Simulation summary

When tetragonal scheelite BiVO4 (space group I4_1/a, No. 88) is calculated with SCAN, the computed minimum vertical band gap is 2.551 eV.